First-principles data

## PbPt₃Sn₂ (R32)
HSE12 results
calculated band gap: 0.00 eV

## AsB₂Sb (R3m), with the lattice vectors of B₂PSb
r²SCAN results
calculated minimum direct energy gap: 1.583 eV

## two-layer pseudowollastonite (CaSiO3) (C2/c), +1.2% uniaxial strain along [001]
PBEsol results
calculated band gap: 4.69 eV

## CoNi₂Ru₂ (C2/m)
MACE-MPA-0 (machine-learned potential) results
average volume per atom: 12.4 Å^3/atom

## LaO₈V₂Y (I4̄)
r²SCAN results
average volume per atom: 12.6 Å^3/atom

## CoNi₃ (R3̄m)
PBEsol results
K0: 236 GPa

## MoTaTi₂W₂ (Amm2)
PET-OMAD-S (machine-learned potential) results
lowest optical-branch frequency at the BZ center (negative for an imaginary mode): 108.1 1/cm

## Ba2SnGe (Amm2), +0.75% biaxial strain in the (001) plane
r²SCAN results
electronic density of states near the Fermi level (within about 0.2 eV): 0.296 states/eV per atom
Fermi-surface average of vF: 3.119 10⁵ m/s
energy difference ΔE with respect to the unstrained lattice: 0.749 meV/atom
average in-plane normal stress (+ tensile, − compressive): 0.488 GPa

## HfTaW₄ (Cmmm)
r²SCAN results
E_form: -0.03 eV atom⁻¹

## GeMo₂Si₇W₂ (I4mm)
MS-PBEl results
average volume per atom: 13.6 Å^3/atom

## Br₂CdF₂Rb₂ (I4/mmm), with the lattice vectors of Rb₂CdF₂Cl₂
r²SCAN results
εs: 5.7

## Au₂Cu₂Mo (P3̄m1), with the lattice vectors of MoPd₂Au₂
r²SCAN results
electronic density of states near the Fermi level (within about 0.2 eV): 0.517 states/eV per atom

## GeSi₂Ta₂V (Cmmm)
MACE-MPA-0 (machine-learned potential) results
average volume per atom: 15.2 Å^3/atom

## CsHgKO₂ (I4mm)
r²SCAN results
remark: without LO-TO splitting
highest phonon wavenumber at q = 0 (without LO–TO splitting): 619 1/cm

## K2FeGeTe4 (I-42m), -0.5% uniaxial strain along [001]
mTASK results
magnetization M: 0.50 μB per atom

## Ga₃Mg₂Ru (R3̄m), -2% (0001) biaxial strain
r2SCAN+D3(BJ)+SOC results
average volume per atom: 15.6 Å^3/atom

## Ir₂Ru (Cmcm), with the lattice vectors of RuCu₂
HSE06 results
calculated band gap: 0.00 eV

## Cd₃Se₄TeZn₂ (Cm), 4 GPa
AK13 results
calculated minimum direct energy gap: 2.116 eV

## Br₅Rb₂STa (I4mm)
PBEsol results
E_form: -1.44 eV atom⁻¹

## OP₂Zr₂ (C2/m)
MACE-MPA-0 (machine-learned potential) results
E_form: -1.67 eV atom⁻¹

## Cu₂InY₂ (Immm), with the lattice vectors of Y₂Ir₂In
r²SCAN results
room-temperature resistivity: 37.0 micro-ohm cm

## BaNNbO₂ (P4mm)
PBEsol results
E_form: -2.36 eV atom⁻¹

## ordered Sn₀.₂₅Si₀.₂₅Ge₀.₅ (Fmm2), +4.5% (010) biaxial strain
GFN1-xTB (tight binding) results
energy difference ΔE with respect to the unstrained lattice: 25.01 meV/atom
average in-plane normal stress (+ tensile, − compressive): 3.328 GPa

## Ga₂SeTe₂ (Cc), -1.5% (010) biaxial strain
r²SCAN results
distance from Ga to its farthest first-shell neighbor: 2.684 Å
strain along the (010) plane normal: 0.799 %